Computed values

HSE06 run on Yb2AlTaO6 (space group P21/c, monoclinic) finished: computed band gap = 2.1 eV
PBE+U run on Fe2OCl2 (space group Fddd) finished: energy by which the lowest altermagnetic ordering is favored over its best non-AM competitor = 9.6 meV per magnetic atom, average altermagnetic (AM) splitting of opposite-spin bands = 0.072 eV, maximum altermagnetic spin splitting = 0.30 eV
r²SCAN+rVV10 run on BN (space group P-6m2, hexagonal) finished: mass density = 2.34 g/cm3, energy relative to the most stable decomposition products = -1250 meV atom⁻¹, cohesion energy = 6.96 eV atom⁻¹ [expt.: BN (phase not stated): cohesive energy = 309 kcal/mol, or 6.7 eV per atom; BN (zincblende, F-43m): density = 3.45 g/cm³ (298 K)]
r²SCAN+rVV10 run on Na2VSe2 (space group P-3m1, trigonal) finished: maximum on-site magnetic moment = 2.65 μB, μ_0M = 0.32 T, energy change from FM to the most stable non-FM ordering = 0.6 meV per magnetic atom
r²SCAN+rVV10 run on TlMnCrO4 (space group P1, triclinic) finished: enthalpy of formation = -1.9 eV atom⁻¹
PBE run on Sr4Bi2O (space group I4/mmm, tetragonal) finished: computed band gap = 0.9 eV
r²SCAN+U run on CsV2O5 (space group P4/nmm) finished: maximum on-site magnetic moment = 0.64 μB, μ_0M = 0.00 T, energy change from FM to the most stable non-FM ordering = -23 meV per magnetic atom
r2SCAN run on Li2SrEuF6 (space group Fm-3m, cubic) finished: volume = 11 A^3/atom
PBE0 run on BaC2O4 (space group I4/mcm, tetragonal) finished: volume = 14 A^3/atom
PBE run on Gd2Mo2C3 (space group C2/m) finished: magnetic moment per atom = 2.0 μB/atom
r²SCAN+rVV10 run on LiRuWO6 (space group Pbcn, orthorhombic) finished: volume = 11 A^3/atom
HSE06 run on Ba2PbZrO5 (space group Imm2) finished: computed band gap = 3.8 eV
HSE06 run on LaYO3 (space group P3m1, trigonal) finished: computed direct band gap = 5.98 eV, mass density = 6.14 g/cm3, energy relative to the most stable decomposition products = 77 meV atom⁻¹
r²SCAN+rVV10 run on AgReS4 (space group I222) finished: enthalpy of formation = -0.2 eV atom⁻¹
r2SCAN run on Ba3CdN (space group P63/mmc, hexagonal) finished: enthalpy of formation = -0.5 eV atom⁻¹
r2SCAN run on Mn3Fe2Se6 (space group C2, monoclinic) finished: volume = 25 A^3/atom